Calculated properties

Formula, Theory, Remark, Diffuson thermal conductivity (Allen-Feldman) at 300 K [W/mK], 300 K thermal diffusivity [mm²/s]
amorphous Ge28Sn6Te45Se21, r2SCAN+rVV10, a learned potential made the glass; this method failed its lab check; its conductivities tend to be low, 0.139, 0.112